Q: What does r2SCAN+rVV10 shifted to the HSE06 gap give for Sr8As3PBr4 (R-3m)?
A: The n(E ⊥ c) at 589 nm is 2.68 and the RI at 589 nm (along c) is 2.53.

Task: estimate the r²SCAN result for Al1 Ga4 La2 Ni3 (P-4m2).
Answer: theoretical bandgap 0.00 eV

Task: estimate the r2SCAN shifted to the HSE06 gap result for F8 Li1 Na1 Sc2 (Cmmm).
Answer: n(0) 1.45, electronic dielectric constant 2.11, n at 589 nm 1.46, long-wavelength Δn 0.075, birefringence at 589 nm 0.078 and Abbe coefficient 81

Q: What does r2SCAN+U give for Cu2 Ir1 Li2 O6 (C2/m)?
A: The magnetization M is 0.00 Bohr magnetons per atom.

Q: What does r²SCAN give for Rb3Au2I (I4/mmm)?
A: The average volume of rubidium atoms by Bader partitioning is 30.9 Å^3, the average volume of gold atoms by Bader partitioning is 57.1 Å^3 and the average volume of iodine atoms by Bader partitioning is 62.4 Å^3.

Q: What does r²SCAN give for Ag1 Ca3 Zn1 (P21/m) (remark: metallic, and in good metals electrons carry most of the heat)?
A: The B/G ratio is 2.43, the compressional wave velocity is 3.77 km s⁻¹, the v_t is 1.94 km s⁻¹, the average speed of sound is 2.18 km s⁻¹, the Θ_D is 210 K and the minimum phonon thermal conductivity is 0.45 W/m-K.

Q: What does r2SCAN+U give for Cr1 K1 O8 W2 (P-3m1)?
A: The principal component of the electric field gradient at the potassium site is -2.70 ×10²¹ V/m², the asymmetry parameter η of the K EFG tensor is 0.00, the magnitude of the K quadrupole coupling constant is 3.94 MHz, the highest pure quadrupole resonance frequency of potassium is 1.97 MHz, the principal component of the electric field gradient at the chromium site is -0.28 ×10²¹ V/m² and the asymmetry parameter η of the Cr EFG tensor is 0.15.

Q: What does r²SCAN give for Cl2 O6 Pb2 Pd1 Se2 (P21/c)?
A: The average electron effective mass is 2.10 mₑ.